Simulation summary

PBE predicts that the (100) surface of Ni2GaBi (space group Pmn21) (6.1 Å film) has an electronic density of states near the Fermi level (within about 0.2 eV) of 0.727 states/eV per atom. r2SCAN predicts that the (110) surface of Ta2W2Mo3 (space group C2/m) (8.7 Å film) has an electronic density of states near the Fermi level (within about 0.2 eV) of 0.708 states/eV per atom. PBE predicts that the (11-20) surface of AuCu2 (space group P-3m1) (6.8 Å film) has an electronic density of states near the Fermi level (within about 0.2 eV) of 0.291 states/eV per atom. vdW-DF-C09 predicts that the orthorhombic PtNi₂(100) surface (space group Immm, No. 71) (thickness t = 6.7 Å) has an electronic density of states near the Fermi level (within about 0.2 eV) of 1.668 states/eV per atom, a spin polarization near E_F of -68.16 % and a maximum site-projected spin moment of 0.846 μ_B.